ordered In₀.₂₅Ga₀.₇₅Sb₀.₂₅As₀.₇₅ in Amm2, at 1 GPa / DFT-LDA / theoretical energy band gap: 0.00 eV
Cu₇Si in Fm3̄m / rSCAN / density of states within about 0.2 eV of the Fermi energy: 0.248 states/eV per atom
In₄LuSc₃ in I4/mmm / DFT (r2SCAN) / density of states within about 0.2 eV of the Fermi energy: 0.786 states/eV per atom
ordered LiSrP₀.₅Sb₀.₅ in P6̄m2, on the lattice of Li2Sr2PAs / hybrid DFT (HSE06) / theoretical energy band gap: 1.44 eV
A-lanthanum oxide, +2.4% shear strain between [0001] and [11-20] / PET-MAD-S 1.6+D3(BJ) (machine-learned potential) / strain energy per atom: 1.566 meV per atom / shearing stress: 1.319 GPa
F₆FrRh in R3̄ / r²SCAN+rVV10 / atomic volume: 17.2 Å³ per atom
beta-beryllium oxide, -1.2% biaxial strain in the (100) plane / WC / theoretical energy band gap: 7.33 eV; vs expt.: unstrained BeO (P63mc): band gap 10.6 eV
Au₅Sr in F4̄3m / PET-MAD-S 1.6 (machine-learned potential) / bulk elastic modulus: 100 GPa
AgAsSr₂ in R3̄m / MACE-MPA-0 (machine-learned potential) / atomic volume: 34.1 Å³ per atom
As₄MoTaW₂ in Amm2, on the lattice of TaW2MoP4 / DFT (PBEsol) / bulk resistivity at room temperature: 18.2 micro-ohm cm
CaCsN₃O₆ in R3 / r²SCAN0+SOC / theoretical minimum direct band gap: 5.892 eV
PtSi₂ in Pnnm / DFT-LDA / density of states within about 0.4 eV of the Fermi energy: 0.325 states/eV per atom